Computed values

Task: estimate the HSE06-D3(BJ)//r2SCAN+rVV10 result for the reaction GeH3SiH3(g) → GeH2SiH3* + H* (dissociative adsorption) at the two atoms of one dimer (bare Si and bare Si) on clean Si(001)-(2×1) surface (2.36 nm² cell) (remark: its k-points omit Γ, so the gap may be too wide).
Answer: calculated gap of the thin slab with its surface states (before the step) 0.94 eV, highest occupied level of the slab (before the step, relative to vacuum) -5.50 eV, lowest unoccupied level of the slab (before the step, relative to vacuum) -4.56 eV, calculated gap of the thin slab with its surface states (at the transition state) 0.98 eV and calculated gap of the thin slab with its surface states (with the products adsorbed) 1.06 eV

Q: What does r2SCAN+rVV10//rev-vdW-DF2 give for the reaction Al(CH3O)Cl* → AlCl* + CH3O* on Al-terminated Al3Ta(110) (remark: this method puts whole depositions too far uphill)?
A: The reaction energy (each species adsorbed separately) is 0.85 eV.

Task: estimate the r2SCAN with HSE06 band edges result for silver on the carbon site in 4H-SiC (P6<sub>3</sub>mc) (on the 2b site with 4 Si neighbours at a mean 1.88 Å) (remark: a lower state may be missing; such peaks were too low in GaN).
Answer: emission peak if radiative (hole capture at charge +1) 1.51 eV

Task: estimate the binary-encounter-Bethe (BEB) theory on Hartree-Fock orbitals with an ωB97M-V threshold result for gaseous Cr(PF3)3 (name: tris(trifluorophosphine)chromium) (remark: not checked against measurements; Hartree-Fock's electronic state may differ from DFT's; a ground state's spin is unsure).
Answer: total electron-impact ionization cross section at 50 eV 14.2 Å², total electron-impact ionization cross section at 70 eV 16.8 Å², total electron-impact ionization cross section at 100 eV 18.0 Å², total electron-impact ionization cross section at 200 eV 16.6 Å², total electron-impact ionization cross section at 500 eV 11.0 Å² and total electron-impact ionization cross section at 1000 eV 7.03 Å²

Task: estimate the optB88-vdW//r2SCAN+rVV10 result for the reaction Ru(tmm)(CO)3 → Ru(tmm)(CO)2* + CO* (Ru(tmm)(CO)3 = tricarbonyl(trimethylenemethane)ruthenium) at a full inhibitor layer of butylphosphonic acid (bound by BuPO3H2 → PC4H10O3* + ½ H2; 5.7 per nm²), less one molecule per cell, on bare Ru(0001) (1.57 nm² cell) (remark: not checked against measurements; from a constrained structure, not a true saddle; the inhibitors move aside, over an unknown barrier; the reference layer relaxed to a lower form).
Answer: transition-state energy (relative to the separated reactants) 3.24 eV, activation barrier (from the adsorbed state) 3.85 eV and shift of the transition-state energy by the inhibitor (inhibited less uninhibited surface, each at its best site) 6.39 eV

Q: What does rev-vdW-DF2 give for WO<sub>2</sub>I* on W(110) (remark: this method missed its lab check; some starts fell apart, so it may be short-lived)?
A: The adsorption energy (negative if bound) is -5.46 eV and the formation energy (against W(s), HI(g), H2O(g) and H2(g)) is -3.67 eV.

Task: estimate the rev-vdW-DF2 result for CH<sub>4</sub>(ads) on Si-terminated TiSi<sub>2</sub>(111), C54 phase.
Answer: C-H bond length within the adsorbate 1.10 Å

Q: What does GGA-PBEsol give for cubic rocksalt (B1) Al<sub>0.83</sub>Sc<sub>0.17</sub>N with 12.5% gadolinium substitution on the cation sublattice (stress-free, one quasi-random Al34Sc8Gd6N48 cell) (remark: not checked against measurements)?
A: The lattice constant a is 4.290 Å.

Q: What does transition-state theory on r2SCAN+rVV10 give for the etch step (*O)2Si(OH)2 + HCOOH(g) → (*O)Si(OCHO)(OH)2 + *OH (HCOOH breaking the Si-O back bond; once the site has reacted with 1 H2O) on α-cristobalite SiO<sub>2</sub>(101) at a single-silanol coverage of 4.9 groups/nm² (1.63 nm² cell) (remark: this method missed its lab check on barriers)?
A: The log10 of the rate of crossing the barrier in s⁻¹ (from the gas at 1 Torr, per free site, 250 °C) is -5.3, the log10 of the rate of crossing the barrier in s⁻¹ (from the gas at 1 Torr, per free site, 600 °C) is -3.0, the log10 of the rate constant of crossing the barrier in s⁻¹ (from the adsorbed state, 25 °C) is -11.4, the log10 of the rate constant of crossing the barrier in s⁻¹ (from the adsorbed state, 250 °C) is -1.3 and the log10 of the rate constant of crossing the barrier in s⁻¹ (from the adsorbed state, 600 °C) is 4.0.

Task: estimate the HSE06-D3(BJ)//r2SCAN+rVV10 result for the reaction MoF5* + H2 → MoHF4* + HF on amorphous Ta<sub>2</sub>O<sub>5</sub> with 4.7 OH/nm², functionalized by O-H* + MoF<sub>6</sub> → O-MoF<sub>5</sub>* + HF (1.27 nm² cell) (remark: not checked against measurements; one patch of a glass that a learned potential made; the precursor's own reaction is doubtful; the slab has a lower form).
Answer: reaction energy (from the separated reactants to the separated products) 0.88 eV

Task: estimate the r2SCAN+rVV10 result for AlMe2Cl adsorbed on fluorinated monoclinic HfO2(-111), with 18.3 F per nm² (coverage 0.76 per nm², intact) (remark: not checked against measurements; counts from the monomer, though the vapour can be largely dimers; the surface is metastable, as it has a lower form; a bond of the surface opens).
Answer: adsorption energy (negative if bound) -1.47 eV

Task: estimate the rev-vdW-DF2 result for a 4-layer stack of WSe2 in AbA BcB AbA BaB stacking (sites lettered from the bottom, anions in capitals) (remark: not checked against measurements).
Answer: valence band maximum relative to the vacuum above -5.078 eV and conduction band minimum relative to the vacuum above -3.997 eV

Task: estimate the r2SCAN+rVV10//rev-vdW-DF2 result for Al(CH<sub>2</sub>CHCH<sub>2</sub>)Cl* dissociation to Al(CH<sub>2</sub>CHCH<sub>2</sub>)* + Cl* on the IrAl(110) surface exposing both Al and Ir (remark: this method puts whole depositions too far uphill).
Answer: reaction energy (each species adsorbed separately) 0.80 eV

Q: What does B2GP-PLYP-D3(BJ)//ωB97X-D3(BJ) give for gaseous RuCl2(NH2)⁺ (triplet, cation of: amidodichlororuthenium) (remark: spin-contaminated)?
A: The electronic energy of the quintet relative to the triplet is 0.35 eV.

Q: What does optB88-vdW//rev-vdW-DF2 give for the reaction Ni(tmeda)Cl* → Ni(tmeda)* + Cl* on Ni-terminated δ-Ni2Si(100) (axes b < a < c) (tmeda: tetramethylethylenediamine) (remark: the same calculation in rev-vdW-DF2 missed its lab check; the top lies below the separated reactants or products)?
A: The activation barrier from the adsorbed reactant is -0.05 eV.

Q: What does r²SCAN give for a Zn atom (bonded to 4 O; 2.59 Å from the defect) at interstitial H (charge +1; as a hydroxyl; nearest metals Zn at 2.5 Å, Zn at 2.6 Å, In at 2.6 Å, In at 2.6 Å and In at 2.8 Å) in amorphous In-Ga-Zn oxide (In:Ga:Zn = 5:1:6) (remark: not checked against measurements; a learned potential made the glass; without the cell's charged background, about 0.2 eV higher per unit of positive charge; with the core hole its sign may differ)?
A: The initial-state Zn 1s binding-energy shift (relative to its element's mean in the defect-free film) is 0.20 eV and the initial-state Zn 1s binding-energy shift (relative to the same atom without the defect) is 0.09 eV.